First-principles data

Within PBEsol, the (100) facet of K2PbPCl in Cmmm (9.8 Å film) (remark: doubtful: it includes the strain energy of another functional's geometry) is found to have a surface energy of 0.11 J/m2.
The (100) facet of theta-Al2O3 (22.9 Å film) was studied in PBE (remark: doubtful: it includes the strain energy of another functional's geometry), where its surface energy equals 0.65 J/m2. Experiment gives Al2O3 (phase not stated) a mean surface energy of 0.905 J/m² (face).
Within PBE, the (010) facet of Sc2InAlN4 in C2/m (4.8 Å film) is found to have a surface energy of 2.22 J/m2.
The (11-20) facet of In2GaAl2P5 in R3m (6.0 Å film) was studied in PBE, where its surface energy equals 0.73 J/m2.
The (010) surface of HfTiO4 in Pc (14.2 Å film) was studied in PBE (remark: doubtful: it includes the strain energy of another functional's geometry), where its surface energy equals 0.86 J/m2.
Within r2SCAN+rVV10, the (11-20) facet of PtAu in P-6m2 (9.7 Å film) is found to have a surface energy of 1.84 J/m2.
The (100) surface of HfSnO4 in Cmmm (6.7 Å film) was studied in PBE (remark: doubtful: it includes the strain energy of another functional's geometry), where its surface energy equals 0.76 J/m2.
Within r2SCAN, the (100) facet of Hf4PtCd in C2/m (11.3 Å film) (remark: doubtful: it includes the strain energy of another functional's geometry) is found to have a surface energy of 2.75 J/m2.
The (010) facet of Ge2BiSbTe5 in Cm (12.1 Å film) was studied in PBE (remark: doubtful: it includes the strain energy of another functional's geometry), where its surface energy equals 0.12 J/m2.
Within r2SCAN+rVV10, the (11-20) facet of InGaZnO4 in R3m (6.7 Å film) is found to have a surface energy of 1.40 J/m2.
Within PBEsol, the (100) facet of ThCr2Si2-type CeNi2As2 (8.0 Å film) is found to have a surface energy of 1.44 J/m2.
Within PBE, the (11-20) surface of K2Sn2AsSb in P3m1 (6.5 Å film) is found to have a surface energy of 0.30 J/m2.
The (010) facet of Ge2N2O in Cmc2_1 (5.8 Å film) was studied in PBEsol, where its surface energy equals 1.62 J/m2.
Within SevenNet-0+D3(BJ) (machine-learned potential), the (001) facet of rock salt RbF in Fm-3m (11.5 Å film) is found to have a surface energy of 0.28 J/m2.
The (11-20) facet of MgAg in R-3m (8.9 Å film) was studied in EAM (force field), where its surface energy equals 0.69 J/m2.
The (100) facet of CaCoNiP2 in I-4m2 (7.7 Å film) was studied in PW91 (remark: doubtful: it includes the strain energy of another functional's geometry), where its surface energy equals 1.16 J/m2.
Within PBEsol, the (100) surface of MgAs2O6 in P42/mnm (4.5 Å film) is found to have a surface energy of 0.63 J/m2.
The (10-10) surface of LaPtIn in P-62m (13.4 Å film) was studied in PET-MAD-S 1.6 (machine-learned potential), where its surface energy equals 1.17 J/m2.
Within SevenNet-0 (machine-learned potential), the (010) facet of Ga3As2Sb in Imm2 (12.3 Å film) is found to have a surface energy of 0.56 J/m2.
Within revTPSS, the (010) surface of α-HGaO2 in Pnma (6.0 Å film) (remark: doubtful: it includes the strain energy of another functional's geometry) is found to have a surface energy of 1.11 J/m2.
The (110) facet of Ti2MoAl in Fm-3m (6.7 Å film) was studied in PET-OMat-S (machine-learned potential), where its surface energy equals 2.02 J/m2.
Within PBEsol, the (11-20) surface of ZrMoP2 in P-6m2 (4.9 Å film) is found to have a surface energy of 2.16 J/m2.
The (10-10) facet of L11 NiCu (5.7 Å film) was studied in RPBE (remark: doubtful: it includes the strain energy of another functional's geometry), where its surface energy equals 1.62 J/m2.
Within PET-MAD-S 1.6 (machine-learned potential), the (100) facet of PbSnSTe in Pmmn (8.7 Å film) is found to have a surface energy of 0.22 J/m2.
Within PBE, the (100) facet of ZrCoH3 in Cmcm (3.5 Å film) (remark: doubtful: it includes the strain energy of another functional's geometry) is found to have a surface energy of 1.53 J/m2.
Within revPBE+D3(BJ), the (010) surface of Sb2STe2 in C2/m (8.3 Å film) (remark: doubtful: it includes the strain energy of another functional's geometry) is found to have a surface energy of 0.56 J/m2.
Within PET-OMAD-S (machine-learned potential), the (010) facet of GeC5Si2 in Cm (6.0 Å film) is found to have a surface energy of 2.18 J/m2.
Within PBEsol, the (110) facet of cubic double perovskite Ba2YNbO6 (6.0 Å film) (remark: doubtful: it includes the strain energy of another functional's geometry) is found to have a surface energy of 1.33 J/m2.
The (101) facet of Y2BiO2 in I4/mmm (3.7 Å film) was studied in LDA (remark: doubtful: it includes the strain energy of another functional's geometry), where its surface energy equals 1.06 J/m2.
The (010) facet of BiAuO3 in Ama2 (19.8 Å film) was studied in LDA (remark: doubtful: it includes the strain energy of another functional's geometry), where its surface energy equals 0.90 J/m2.
Within PBEsol, the (11-20) surface of Pb2SSe in R-3m (4.3 Å film) (remark: doubtful: it includes the strain energy of another functional's geometry) is found to have a surface energy of 0.34 J/m2.
The (11-20) facet of InGaAsBi in R3m (13.2 Å film) was studied in LDA (remark: doubtful: it includes the strain energy of another functional's geometry), where its surface energy equals 0.54 J/m2.